First-principles data

formula; case; theory; remark; result
substrate-free ZrO2 film with a thickness of 6 cation layers, cut parallel to the (100) plane of the polar Pca21 crystal; top and bottom surfaces each with 4 adsorbed H2O per 26 Å² cell, polar direction c; r2SCAN+rVV10; "not checked against measurements; some molecules are loosely bound and turn easily; sensitive to the arrangement of H; the k-mesh can miss a band edge"; "ionization potential (IP) at the face with the higher vacuum level 7.37 eV; IP (surface with the lower vacuum level) 5.81 eV; E_vac − E_CBM at the surface with the higher vacuum level 2.84 eV; E_vac − E_CBM on the side where the vacuum level is lower 1.28 eV; calculated electronic band gap (counting any surface states) 4.53 eV"
substrate-free Hf0.5Zr0.5O2 film 5 cation layers thick, cut parallel to the (111) plane of the monoclinic P21/c crystal; Hf and Zr ordered on alternate planes, bare 2×1 slab; r2SCAN+rVV10; "not checked against measurements; the k-mesh can miss a band edge"; "average ionization potential of the two surfaces 7.12 eV; average electron affinity (EA) of the top and bottom surfaces 2.85 eV; calculated electronic band gap (counting any surface states) 4.27 eV"